Computed values

When MnFe4Pt3Pd4 intermetallic in Pmmm (in the unit cell of MnFe4Pt3Ni4) is calculated with DFT-PBEsol, the bulk modulus is 340 GPa. We ran DFT-r2SCAN on cesium iron phosphide (CsFe2P2) in I4/mmm and found that its bulk modulus is 60 GPa. We ran DFT-r2SCAN on SrInAlF6 in P312 and found that its density is 3.615 g/cm³, its mean distance to the nearest neighbour is 1.992 Å, its lattice constant a is 5.848 Å, its lattice constant c is 5.325 Å and its mean distance from the Sr site to its 6 nearest neighbours is 2.414 Å. We ran PET-MAD-S 1.6 (machine-learned potential) on titanium nickel germanide (TiNiGe) in P-62m and found that its volume is 13.7 Å³/atom. We ran DFT-HSE06 on Mn8Sn intermetallic in I4/mmm (uniaxial strain ∥ [001]: -1%) and found that its density of states within about 0.2 eV of the Fermi level is 0.443 states/eV per atom, its energy relative to the unstrained cell is 0.599 meV/atom and its uniaxial stress, positive in tension is -1.858 GPa. When Fe3Co3PdNi5 intermetallic in Pmm2 (at 12 GPa) is calculated with DFT-PBEsol, the lattice constant a is 3.475 Å, the lattice constant b is 3.512 Å, the lattice constant c is 10.37 Å, the density is 9.761 g/cm³, the mean distance to the nearest neighbour is 2.426 Å and the shortest distance from Co to its first shell of neighbours is 2.409 Å. When strontium indium oxide (SrIn5O8) in F-43m is calculated with DFT-HSE06 (remark: doubtful: it includes the strain energy of another functional's geometry), the formation energy is -1.75 eV/atom. When HfTaSi3C5 in Cm is calculated with DFT-PBEsol, the volume is 12.0 Å³/atom.